crystal & symmetry & system & theory & result \\
\hline
Cu$_3$V$_{0.5}$As$_{1.5}$O$_8$ & P-1 & random solid solution & DFT (r2SCAN) & average V–O nearest-neighbor distance 1.72 angstrom; average As–O nearest-neighbor distance 1.70 angstrom \\
Nb$_2$Al$_{0.5}$In$_{0.5}$C & P6$_3$/mmc & random solid solution & DFT (r2SCAN) & average Nb–Al nearest-neighbor distance 2.95 angstrom; average Nb–In nearest-neighbor distance 2.97 angstrom; average first-neighbour Al–Al interatomic distance 3.09 angstrom; average Al–In nearest-neighbor distance 3.14 angstrom; average first-neighbour In–In interatomic distance 3.18 angstrom \\
Y$_6$W$_{0.5}$Te$_{0.5}$O$_{12}$ & R-3 & random solid solution & DFT (r2SCAN) & average W–O nearest-neighbor distance 1.94 angstrom; average Te–O nearest-neighbor distance 1.95 angstrom \\
CdSTe (10% Te) & P6$_3$mc & random solid solution & r2SCAN+rVV10 & average Cd–S nearest-neighbor distance 2.54 angstrom; average Cd–Te nearest-neighbor distance 2.78 angstrom \\